Calculated properties

RPBE on r2SCAN+rVV10 geometries predicts that a short-circuited Mo(110)/Hf0.5Zr0.5O2(001)/Mo(110) capacitor with a polar Pca2_1 film (thickness 8 cation layers, ordered alloy, in-plane biaxial strain +1%, bcc-Mo strained to the film's lattice, single domain, abrupt interfaces, cubic fluorite as the polarization reference) (remark: not checked against measurements) has a normal component of the electric field within the film (negative if directed against the polarisation) of -2.0 MV/cm.